Calculated properties

Within r2SCAN+rVV10, rhombohedral Tl3PaU3S8 [R-3m] is found to have an electron density of states mass of 0.42 m_e, an effective density of conduction states at 300 K of 6.8e+18 per cm³, a distance to the next conduction band of its spin of 0.16 eV, a distance to the conduction bottom of the other spin of 0.40 eV, a hole mass of 0.83 m_e and a hole density of states mass of 0.76 m_e. Within r2SCAN+U, triclinic NaLi2CoF6 [P1] is found to have an electron density of states mass of 36 m_e, an effective density of conduction states at 300 K of 5.5e+21 per cm³, a distance to the next conduction band of its spin of 0.02 eV, a hole mass of 24 m_e, a hole density of states mass of 16 m_e and an effective density of valence states at 300 K of 1.7e+21 per cm³. Within r²SCAN, Ag3B5O9 [P212121] is found to have an electron density of states mass of 0.82 m_e, an effective density of conduction states at 300 K of 1.9e+19 per cm³, a distance to the next conduction band of 0.49 eV, a hole mass of 4.0 m_e, a hole density of states mass of 5.4 m_e and an effective density of valence states at 300 K of 3.2e+20 per cm³. triclinic C18H28CoN14O2S2 [P-1] was studied in r2SCAN+rVV10, where its electron density of states mass equals 7.9 m_e, its effective density of conduction states at 300 K equals 5.6e+20 per cm³, its distance to the next conduction band of its spin equals 1.54 eV, its distance to the conduction bottom of the other spin equals 1.54 eV, its hole mass equals 18 m_e and its hole density of states mass equals 7.4 m_e. Within r²SCAN, tetragonal AcOCl [P4/nmm] is found to have an electron density of states mass of 0.54 m_e, an effective density of conduction states at 300 K of 1e+19 per cm³, a distance to the next conduction band of 0.83 eV, a hole mass of 2.5 m_e, a hole density of states mass of 13 m_e and an effective density of valence states at 300 K of 1.2e+21 per cm³. tetragonal Tl2ZnSnTe4 [I-42m] was studied in r2SCAN+rVV10, where its electron density of states mass equals 0.48 m_e, its effective density of conduction states at 300 K equals 8.2e+18 per cm³, its distance to the next conduction band equals 1.39 eV, its hole mass equals 0.44 m_e, its hole density of states mass equals 0.61 m_e and its effective density of valence states at 300 K equals 1.2e+19 per cm³. Within r²SCAN, AcCoN3 [C2/m] is found to have an electron density of states mass of 4.4 m_e, an effective density of conduction states at 300 K of 2.3e+20 per cm³, a distance to the next conduction band of 0.02 eV, a hole mass of 2.9 m_e, a hole density of states mass of 8.5 m_e and an effective density of valence states at 300 K of 6.2e+20 per cm³. RbMgPdF6 [Imma] was studied in r²SCAN, where its electron density of states mass equals 28 m_e, its effective density of conduction states at 300 K equals 3.8e+21 per cm³, its distance to the next conduction band of its spin equals 0.32 eV, its hole mass equals 4.9 m_e, its hole density of states mass equals 13 m_e and its effective density of valence states at 300 K equals 1.1e+21 per cm³. Within r2SCAN+rVV10, rhombohedral NaIn2PuBr6 [R3] is found to have an electron density of states mass of 9.9 m_e, an effective density of conduction states at 300 K of 7.8e+20 per cm³, a distance to the next conduction band of its spin of 0.00 eV, a distance to the conduction bottom of the other spin of 1.65 eV, a hole density of states mass of 18 m_e and an effective density of valence states at 300 K of 2e+21 per cm³. KC3O5N4H [P-1] was studied in r²SCAN, where its electron density of states mass equals 13 m_e, its effective density of conduction states at 300 K equals 1.1e+21 per cm³, its distance to the next conduction band equals 0.01 eV, its hole density of states mass equals 21 m_e, its effective density of valence states at 300 K equals 2.4e+21 per cm³ and its distance to the next valence band equals 0.03 eV. Within r²SCAN, orthorhombic Th2Ta2O9 [C222_1] is found to have an electron density of states mass of 2.3 m_e, an effective density of conduction states at 300 K of 8.9e+19 per cm³, a distance to the next conduction band of 0.02 eV, a hole mass of 3.2 m_e, a hole density of states mass of 4.2 m_e and an effective density of valence states at 300 K of 2.1e+20 per cm³. trigonal Tl2WO4 [P-3m1] was studied in r²SCAN, where its electron density of states mass equals 3.7 m_e, its effective density of conduction states at 300 K equals 1.8e+20 per cm³, its distance to the next conduction band equals 0.20 eV, its hole mass equals 2.3 m_e, its hole density of states mass equals 6.3 m_e and its effective density of valence states at 300 K equals 4e+20 per cm³.